{"compound": "Ba2HfAs3", "space_group": "Cmcm", "method": "r2SCAN+rVV10", "arsenic 4p band centre (filled states only, Fermi level at zero) [eV]": -2.40}
{"compound": "La6Sb3AsP2", "space_group": "C2/m", "method": "r2SCAN+rVV10", "phosphorus 3p band centre (filled states only, Fermi level at zero) [eV]": -1.91}
{"compound": "CuMnHfS4", "space_group": "Imma", "method": "r2SCAN", "sulfur 3p band centre (filled states only, Fermi level at zero) [eV]": -3.57}
{"compound": "CoYbCsS₃", "space_group": "#63", "method": "r2SCAN+rVV10", "cobalt 3d band centre (filled states only, Fermi level at zero) [eV]": -2.67, "3p orbital population per S atom (occupied states)": 4.8, "sulfur 3p band centre (filled states only, Fermi level at zero) [eV]": -2.57}
{"compound": "AuSb₂S₂", "space_group": "#11", "method": "r2SCAN+rVV10", "sulfur 3p band centre (filled states only, Fermi level at zero) [eV]": -3.46}
{"compound": "TiHfTe₃", "space_group": "#11", "method": "r2SCAN+rVV10", "tellurium 5p band centre (filled states only, Fermi level at zero) [eV]": -3.53}
{"compound": "Ge₂Te₂S", "space_group": "#36", "method": "r2SCAN+rVV10", "tellurium 5p band centre (filled states only, Fermi level at zero) [eV]": -2.87, "3p orbital population per S atom (occupied states)": 4.5, "sulfur 3p band centre (filled states only, Fermi level at zero) [eV]": -3.54}
{"compound": "Y₃CBi", "space_group": "#65", "method": "r2SCAN", "bismuth 6p band centre (filled states only, Fermi level at zero) [eV]": -3.22}
{"compound": "Cu2PdSiS4", "space_group": "I-42m", "method": "r2SCAN", "sulfur 3p band centre (filled states only, Fermi level at zero) [eV]": -4.31}
{"compound": "BiLa₃Te₂", "space_group": "#71", "method": "r2SCAN+rVV10", "bismuth 6p band centre (filled states only, Fermi level at zero) [eV]": -2.45, "5s orbital population per Te atom (occupied states)": 1.6, "tellurium 5s band centre (filled states only, Fermi level at zero) [eV]": -12.22, "5p orbital population per Te atom (occupied states)": 4.4, "tellurium 5p band centre (filled states only, Fermi level at zero) [eV]": -3.99}
{"compound": "Am₂CuFrS₄", "space_group": "#63", "method": "r2SCAN+rVV10", "sulfur 3p band centre (filled states only, Fermi level at zero) [eV]": -3.00}
{"compound": "Bi₂SnIn₂Sr", "space_group": "#26", "method": "r2SCAN+rVV10", "tin 5p band centre (filled states only, Fermi level at zero) [eV]": -2.77, "6s orbital population per Bi atom (occupied states)": 1.8, "bismuth 6s band centre (filled states only, Fermi level at zero) [eV]": -10.97, "6p orbital population per Bi atom (occupied states)": 3.5, "bismuth 6p band centre (filled states only, Fermi level at zero) [eV]": -2.69}
{"compound": "Ce₂PS", "space_group": "#141", "method": "r2SCAN", "sulfur 3p band centre (filled states only, Fermi level at zero) [eV]": -4.47}
{"compound": "CrWY₂Si₂C", "space_group": "#8", "method": "r2SCAN", "silicon 3p band centre (filled states only, Fermi level at zero) [eV]": -3.24, "2p orbital population per C atom (occupied states)": 3.2, "carbon 2p band centre (filled states only, Fermi level at zero) [eV]": -3.44}
{"compound": "NpPdSrSe₃", "space_group": "#11", "method": "r2SCAN+rVV10", "selenium 4p band centre (filled states only, Fermi level at zero) [eV]": -3.06}
{"compound": "Y₈Ge₃AsS₄", "space_group": "#166", "method": "r2SCAN", "arsenic 4s band centre (filled states only, Fermi level at zero) [eV]": -11.06, "4p orbital population per As atom (occupied states)": 4.0, "arsenic 4p band centre (filled states only, Fermi level at zero) [eV]": -2.91, "3p orbital population per S atom (occupied states)": 4.7, "sulfur 3p band centre (filled states only, Fermi level at zero) [eV]": -4.75}
{"compound": "Eu₂NaTe₃", "space_group": "#15", "method": "r2SCAN+rVV10", "tellurium 5p band centre (filled states only, Fermi level at zero) [eV]": -1.66}
{"compound": "Ag2Sb3S6", "space_group": "C2/m", "method": "r2SCAN", "sulfur 3p band centre (filled states only, Fermi level at zero) [eV]": -3.38}
{"compound": "Y₃AsSe₂", "space_group": "#71", "method": "r2SCAN", "selenium 4p band centre (filled states only, Fermi level at zero) [eV]": -5.13}
{"compound": "Cu₂AsCl₆", "space_group": "#15", "method": "r2SCAN+U+rVV10", "chlorine 3p band centre (filled states only, Fermi level at zero) [eV]": -3.23}
{"compound": "Co₂Y₂Si₂C", "space_group": "#12", "method": "r2SCAN", "carbon 2p band centre (filled states only, Fermi level at zero) [eV]": -4.17}
{"compound": "Mn₄GeS₈", "space_group": "#166", "method": "r2SCAN", "sulfur 3p band centre (filled states only, Fermi level at zero) [eV]": -3.71}
{"compound": "La₂SeS", "space_group": "#123", "method": "r2SCAN+rVV10", "sulfur 3p band centre (filled states only, Fermi level at zero) [eV]": -4.56}
{"compound": "MnIn4SnSe8", "space_group": "R3m", "method": "r2SCAN+rVV10", "tin 5s band centre (filled states only, Fermi level at zero) [eV]": -6.25, "5p orbital population per Sn atom (occupied states)": 1.8, "4p orbital population per Se atom (occupied states)": 4.6, "selenium 4p band centre (filled states only, Fermi level at zero) [eV]": -3.39}